| compound | symmetry | case | method | remark | result |
|---|---|---|---|---|---|
| ordered Sr0.8Ca0.2Te (110) | I4/mmm, No. 139 | 9.8 Å film | HSE06 | - | theoretical smallest direct gap 2.659 eV |
| Ag5Cu3 | P4/mmm | Li substituting for Ag (site 2 of 3), 1 in 20 | r2SCAN | - | cell length a 2.861 angstrom; cell length c 14.68 angstrom; mean dopant-site bond length (CN = 13) 2.826 angstrom; relative change in volume per atom -0.695 % |
| Ti2FeIr (110) | Fm-3m, No. 225 | 6.4 Å film | PBEsol | - | electronic density of states near the Fermi level (within about 0.2 eV) 0.856 states/eV per atom; spin polarization P close to the Fermi level -9.80 %; highest spin magnetic moment among all atomic sites 0.536 μ_B |
| Fr2LiInCl6 | Fm-3m | neutral Cl vacancy, 30-atom cell, from the pure elements | r2SCAN | - | E_form 2.99 eV |
| LaBiO2Te | I4mm | - | MACE-MPA-0 (machine-learned potential) | - | compression modulus 75 GPa |
| UPt | Cmcm | (001) surface, 7.9 Å film | PBEsol+SOC | - | electronic density of states near the Fermi level (within about 0.2 eV) 2.715 states/eV per atom; highest spin magnetic moment among all atomic sites 1.498 μ_B; magnitude of the largest atomic orbital magnetic moment 1.388 μ_B |
| RbK2TlCl4 | P2/m | S substituting for Cl (next to 3 K, 1 Rb and 2 Tl), 1 in 16 | HSE06 | - | cell length a 7.912 angstrom; unit-cell parameter b 4.556 angstrom; cell length c 7.937 angstrom; mean dopant-site bond length (CN = 6) 3.225 angstrom; relative change in volume per atom -0.200 % |
| NbMo2Pt2Si6 | Cm, No. 8 | - | optB88-vdW | - | theoretical band-gap energy 0.00 eV |
| LaInZnTe3 | P2_1/m, No. 11 | - | r2SCAN | - | compression modulus 20 GPa |
| LuCo2Ge2 (100) | I4/mmm, No. 139 | 3.9 Å film | r²SCAN+rVV10 | - | WF 4.52 eV |
| Zr2IrP | P21/m | (001) surface, 21.2 Å film | BEEF-vdW | doubtful: it includes the strain energy of another functional's geometry | γ_surf 1.86 J/m^2 |
| PtNiCu3 (110) | Imm2, No. 44 | 8.4 Å film | HSE06 | - | electronic density of states near the Fermi level (within about 0.2 eV) 0.347 states/eV per atom |
| Sr2Sc2O5 (010) | C2/m, No. 12 | 4.1 Å film | BLYP | doubtful: it includes the strain energy of another functional's geometry | γ_surf 0.90 J/m^2 |
| In3Al2PSb4 | R3m, No. 160 | - | r2SCAN | - | V/N 30.9 Å^3/atom |
| Y4Cd2MgZnAs4O4 | I-42m, No. 121 | - | SevenNet-0 (machine-learned potential) | - | V/N 18.9 Å^3/atom |
| Ta3VW4 | P4/mmm | - | PBEsol | - | elastic stiffness constant C33 395.5 GPa; elastic stiffness constant C44 62.85 GPa; νH 0.369; aggregate compressional wave velocity VP 4.579 km s⁻¹; transverse sound velocity vt of the polycrystalline aggregate 2.086 km s⁻¹; Debye temperature (elastic) 278.0 K |